Computed values

Q: What does PBEsol on HSE06 geometries give for a nearest-neighbor Ga(As)–v(As) pair in zinc-blende gallium arsenide in F-43m (charge +2, spin 1/2, about Cs symmetry, nucleus: As with 4 Ga at 2.39 to 2.47 Å, 3.98 Å from the atom with the most spin, mean of 2 alike) (remark: probably depends on the cell's size)?
A: The ⁷⁵As nuclear quadrupole coupling constant is 33.5 MHz and the spin-up minus spin-down electron count in the atom's Voronoi cell is 0.014 electrons.